{"compound": "Ir2Cu3Al3", "space_group": "P3m1, no. 156", "method": "vdW-DF2", "density of states within about 0.4 eV of the Fermi level [states/eV per atom]": 0.360}
{"compound": "Sc2BiSbS4", "space_group": "C2, no. 5", "method": "DFT (PBEsol)", "density of states within about 0.4 eV of the Fermi level [states/eV per atom]": 0.163, "highest zone-centre vibration of the computed cell [cm⁻¹]": 361.3}
{"compound": "Hf3Zr3CoSb2", "space_group": "P-62m, no. 189", "system": "Sc atom occupying a Hf lattice site, Sc doping level: 16.7%", "method": "r2SCAN meta-GGA", "density of states within about 0.4 eV of the Fermi level [states/eV per atom]": 0.813}
{"compound": "Hf2TaIr", "space_group": "P4/mmm, no. 123", "system": "Pt atom occupying an Ir lattice site, 1/8 substitution", "method": "DFT (PBEsol)", "density of states within about 0.4 eV of the Fermi level [states/eV per atom]": 0.841}